First-principles data

According to r2SCAN meta-GGA, Rh₃MnLa₂P₄ (#115) has a net magnetic moment of 0.00 μB per atom.

According to r²SCAN+U, Ti₂MnO₄ (#88) has a field gradient Vzz (Mn) of 0.45 ×10²¹ V/m², a field gradient's asymmetry (Mn) of 0.00, a quadrupole coupling size (Mn) of 3.57 MHz, a highest NQR line (Mn) of 1.07 MHz, a field gradient Vzz (Ti) of 4.35 ×10²¹ V/m² and a field gradient's asymmetry (Ti) of 0.19.